Q: What does RPBE//r²SCAN+rVV10 give for the reaction Zr* + 4 F* + 2 THF(g) → Zr vacancy + ZrF4(THF)2(g) at a top Zr atom (originally bonded to 6 F; already out on the surface, 6.4 Å from its lattice site) on F-terminated m-ZrO2(-111) (18.0 F nm⁻²) (reconstructed surface, 1.33 nm² cell) (remark: not checked against measurements; the last uptake includes an O atom's return to its site; the surface has many rebuilt forms, and lower ones may exist; the surface is metastable, as it has a lower form)?
A: The overall reaction energy, normalised to the number of atoms removed is 0.14 eV.

Task: estimate the r²SCAN+rVV10 result for the reaction Al* + 3 F* + 2 Sn(acac)2(g) → Al vacancy + AlF(acac)2(g) + 2 SnF(acac)(g) at a top Al atom (originally bonded to 6 F) on α-AlF3(01-12) at its sixfold site (1.92 nm² cell) (remark: this method missed its lab check on which materials etch).
Answer: overall reaction energy, normalised to the number of atoms removed 4.19 eV